Simulation summary

Task: estimate the r2SCAN+rVV10 result for cubic C6Cs2MgN6Ru (Fm-3m).
Answer: magnetic moment per atom 0.00 μB per atom

Q: What does PBE give for tetragonal BeMoSi (P4/nmm)?
A: The magnetic moment per atom is 0.00 μB per atom.

Q: What does r2SCAN give for hexagonal CuGe3Mn4O (P6_322)?
A: The magnetic moment per atom is 0.95 μB per atom.

Q: What does r2SCAN give for orthorhombic AlCsGeSi4 (Ama2)?
A: The magnetic moment per atom is 0.00 μB per atom.

Task: estimate the r2SCAN result for tetragonal CaO6 (I4_1/amd).
Answer: magnetic moment per atom 0.00 μB per atom

Task: estimate the r2SCAN result for tetragonal Al6NbTi (P4/mmm).
Answer: magnetic moment per atom 0.00 μB per atom

Task: estimate the r2SCAN result for tetragonal CaO6Sr2W (I4/m).
Answer: magnetic moment per atom 0.00 μB per atom

Q: What does r2SCAN+rVV10 give for LiMo2S4F (R3m)?
A: The magnetic moment per atom is 0.00 μB per atom.

Task: estimate the r2SCAN result for rock-salt SY.
Answer: magnetic moment per atom 0.00 μB per atom

Task: estimate the r2SCAN+rVV10 result for tetragonal Cu2F12Sr5 (P4/mmm).
Answer: magnetic moment per atom 0.00 μB per atom

Q: What does r2SCAN give for cubic MnO3Pb (Pm-3m)?
A: The magnetic moment per atom is 0.00 μB per atom.

Task: estimate the r2SCAN+U result for monoclinic CoNiO6Y2 (P2_1/c).
Answer: magnetic moment per atom 0.30 μB per atom

Q: What does r2SCAN give for rhombohedral Be4Rh5Si (R-3m)?
A: The magnetic moment per atom is 0.00 μB per atom.

Task: estimate the r2SCAN+rVV10 result for tetragonal H8Li2Ru (I-42m).
Answer: magnetic moment per atom 0.00 μB per atom

Task: estimate the r2SCAN+U result for orthorhombic CoF3 (Cmmm).
Answer: magnetic moment per atom 0.00 μB per atom

Task: estimate the r2SCAN result for tetragonal As2Ni3TeZr2 (I-4m2).
Answer: magnetic moment per atom 0.00 μB per atom

Task: estimate the PBE result for rhombohedral Bi8Te3 (R-3m).
Answer: magnetic moment per atom 0.00 μB per atom

Task: estimate the r2SCAN result for rhombohedral Na2NbO6Sb (R3).
Answer: magnetic moment per atom 0.00 μB per atom

Task: estimate the r2SCAN result for trigonal BiCaO3 (P3).
Answer: magnetic moment per atom 0.00 μB per atom

Task: estimate the r2SCAN+U result for triclinic MnNbO3 (P-1).
Answer: magnetic moment per atom 0.00 μB per atom

Q: What does r2SCAN give for tetragonal GaTeZr (P4/nmm)?
A: The magnetic moment per atom is 0.00 μB per atom.

Task: estimate the r2SCAN result for rhombohedral ClLa3S3 (R3c).
Answer: magnetic moment per atom 0.00 μB per atom

Q: What does r2SCAN+U give for trigonal Ce4O12U3 (P-3m1) (remark: the magnetic order is undecided)?
A: The magnetic moment per atom is 0.53 μB per atom.

Task: estimate the r2SCAN+U result for triclinic Fe3O6Ta (P1).
Answer: magnetic moment per atom 0.50 μB per atom

Q: What does r2SCAN give for Ca2ScOsO6 (P21/c)?
A: The magnetic moment per atom is 0.00 μB per atom.

Q: What does r2SCAN+rVV10 give for CsCuCdSe2 (Cccm)?
A: The magnetic moment per atom is 0.00 μB per atom.

Q: What does PBE give for BaCrTeSe (P21/m)?
A: The magnetic moment per atom is 0.00 μB per atom.

Q: What does r2SCAN+U give for hexagonal InMnO3 (P6_3/mmc)?
A: The magnetic moment per atom is 0.00 μB per atom.

Q: What does r2SCAN give for orthorhombic F5HfTl (Amm2)?
A: The magnetic moment per atom is 0.00 μB per atom.

Task: estimate the r2SCAN+rVV10 result for orthorhombic BrClPb (Imma).
Answer: magnetic moment per atom 0.00 μB per atom

Task: estimate the r2SCAN+rVV10 result for monoclinic ClI5PtTl2 (Pc).
Answer: magnetic moment per atom 0.00 μB per atom

Q: What does r2SCAN give for rhombohedral Co3Cr2Ge2 (R3m)?
A: The magnetic moment per atom is 0.00 μB per atom.